compound & space group & theory & remark & E_mix (ref. Cd2TaN3 and Zn2TaN3, both C2/m) [meV per atom] \\
\hline
Zn3CdTa2N6 & C2 & PET-OMAD-S (machine-learned potential) & doubtful: the cell and its end members may not have kept one structure & -36.62 \\